Calculated properties

Task: estimate the PBE+U result for Rb2Fe3SnF12 [#166].
Answer: formation energy -2.79 eV atom⁻¹

Task: estimate the PBE result for K2MgCrF6 [#139] (under 5 GPa pressure).
Answer: a-axis length 5.583 Å, c 8.547 Å, ρ_calc 3.347 g/cm3 and average nearest-neighbor distance 2.131 Å

Q: What does r²SCAN give for RuNi3CuAl5 [#99] (+3.6% shear deformation between [100] and [001])?
A: The average nearest-neighbor distance is 2.481 Å, the distance from aluminum to the closest atom in its first coordination shell is 2.458 Å and the longest center-to-vertex distance in the Al coordination polyhedron is 3.022 Å.

Q: What does r²SCAN give for Ti5TaAl2C4 [#156]?
A: The density of electronic states g(E) within roughly 0.4 eV on either side of the Fermi level is 0.311 states/eV per atom.

Q: What does r²SCAN give for AuCu3-type LaTl3?
A: The density of electronic states g(E) within roughly 0.2 eV on either side of the Fermi level is 0.528 states/eV per atom, the mean magnitude of the group velocity on the Fermi surface is 6.394 10⁵ m/s, the Hill-averaged shear modulus GH is 21.99 GPa, the Hill-averaged Young's modulus is 57.70 GPa, the stiffness matrix element C11 is 74.40 GPa and the stiffness matrix element C12 is 39.62 GPa.

Task: estimate the RPBE+SOC result for Mg3GaAs [#221].
Answer: density of electronic states g(E) within roughly 0.2 eV on either side of the Fermi level 0.567 states/eV per atom

Task: estimate the PBEsol result for SnGeN2 [#46] (+3.6% shear deformation between [001] and [100]).
Answer: average nearest-neighbor distance 1.952 Å, distance from nitrogen to the closest atom in its first coordination shell 1.831 Å and longest center-to-vertex distance in the N coordination polyhedron 1.909 Å

Q: What does PBEsol give for In2GaAlS6 [#187] (under 1 GPa pressure)?
A: The average electron effective mass is 0.10 m_0.